We ran TASK on an O vacancy with added 2 Cl near the interface of SiO2 on Si(001) (model 2) (0.8 Å into the Si from interface 1) (remark: one site in one model; one charge is only metastable; the same calculation in HSE06 missed its lab check) and found that its +2/+1 CTL with respect to the VBM of Si is -0.22 eV.